First-principles data

1. Li2Ca3N6 (space group Pmma), (140) surface, ending in 0.5 Ca (out of CaN) over 0.5 N (out of 2 N), 0.5 N (out of 2 N), 0.5 N (out of CaN), half a plane of Li, half a plane of Ca, half a plane of Li, CaN0.5 (out of CaN), 1.5 N (out of 2 N), 1.5 N (out of 2 N), Ca0.5N (out of CaN) and Li: r2SCAN average surface energy of the two slab faces 0.91 J m-2, mean tensile surface stress τ (in-plane average) 0.1 N/m
2. BaZn2(AsO4)2 (space group P2_1/c), F_O, atomic position 4e: 0.44, 0.64, 0.62: r²SCAN with HSE06 band edges zero-phonon transition energy for hole capture by the q = -1 defect 2.93 eV, structural relaxation energy after a defect of charge -1 captures a hole 1.33 eV, average phonon energy ⟨ħω⟩ for hole trapping at a defect of charge -1 41 meV, lower limit on the Huang–Rhys factor for hole capture by a center of charge -1 32.3, classical barrier for nonradiative hole capture in charge state -1 0.49 eV, Eem (radiative h⁺ capture, initial charge -1) 1.61 eV
3. beta-GeSe2 (space group P2_1/c), Br_Se, atomic position 4e: 0.23, 0.12, 0.9: r²SCAN+rVV10 with HSE06 band edges PL FWHM (300 K, hole capture, initial charge 0) 0.48 eV
4. monoclinic HfO2, (Sn_Hf–Ba_Hf) defect complex: HSE06 (remark: the host may rearrange around Ba_Hf–Sn_Hf(0); the host may rearrange around Ba_Hf(0)) association energy for Ba_Hf^{0} + Sn_Hf^{0} ⇌ (Ba_Hf-Sn_Hf)^{0} (> 0 is attractive) 0.62 eV
5. diamond-cubic Ge (space group Fd-3m), Te on Ge's site, in the growth that favours it most: r²SCAN with HSE06 band edges E_f(q = +2, EF = E_VBM) 1.29 eV, E_f(q = +1, EF = E_VBM) 1.71 eV, E_f(q = 0, EF = E_VBM) 2.44 eV, E_f(q = -1, EF = E_VBM) 3.60 eV, E_f(q = -2, EF = E_VBM) 4.54 eV
6. GdTi0.125Al0.875O3 (space group Pnma), random solid solution: r²SCAN+U E_form -3.64 eV/atom
7. NaLuP2S6 (011) (space group P-1), terminated by S over Na, from the bulk band edges: r2SCAN ionization potential (IP) 6.12 eV
8. Ba2SnS4 (barium tin sulfide) (space group P2_1/c), (10-1) surface, terminated by 2 S over S, from the bulk band edges: HSE06 CBM depth below vacuum 3.44 eV
9. FeHC5O4 (space group C2/m), (11-1) surface, ending in O over FeHC: r2SCAN directionally averaged tensile surface stress -0.5 N/m
10. Na4PbO4 (sodium lead oxide) (space group P-1), Pb_Na, Wyckoff position 2i (0.24, 0.98, 0.57): r²SCAN with HSE06 band edges (remark: further charges may be stable) no-phonon line energy for electron trapping by the defect in charge state +2 1.88 eV, Franck–Condon shift for electron capture at charge +2 0.72 eV, mean phonon energy ħω for electron capture at q = +2 40 meV, lower bound on the electron–phonon coupling strength (Huang–Rhys S) for electron capture at defect charge +2 18.2, classical nonradiative multiphonon (NMP) barrier for electron capture in charge state +2 0.47 eV, photoluminescence peak energy for radiative recombination of a conduction-band electron with the defect in charge state +2 1.16 eV
11. CaCl2·6H2O (space group P321), (10-11) surface, ending in H over HO2, from the bulk band edges: HSE06 CBM depth below vacuum 1.62 eV
12. ThCr2Si2-type BaCu2S2 (101), terminated by S over Cu, from the bulk band edges: HSE06 ionization potential (IP) 5.16 eV